1. amorphous In-Ga-Zn oxide (In:Ga:Zn = 4:1:1), In atom (neighbours O at 2.14, 2.16, 2.16, 2.21, 2.34 and 2.39 Å; nearest metal Zn at 3.07 Å; 2.65 Å from the defect) at interstitial H (charge +1; as a hydroxyl; nearest metals In at 2.5 Å, In at 2.6 Å, In at 2.6 Å, In at 2.7 Å and Ga at 2.8 Å): HSE06 ΔSCF on r2SCAN geometries (remark: not checked against measurements; a learned potential made the glass; without the cell's charged background, about 0.2 eV higher per unit of positive charge) ΔBE(In 3d) relative to the In mean in the defect-free film 0.52 eV
2. amorphous oxide with a metal composition of In:Ga:Zn = 2:3:1, nearest metal to an H on metal at an O vacancy holding two H (charge 0): HSE06 ΔSCF on r2SCAN geometries (remark: not checked against measurements; a learned potential made the glass; some sites include a lasting rearrangement of the glass) maximum ΔE$_{B}$(In 3d) over 5 In-occupied sites, referenced to the mean for In in the defect-free film 0.22 eV, site-to-site variation (1σ) in the In 3d core-level shift across the 5 sites where the atom in question is In 0.17 eV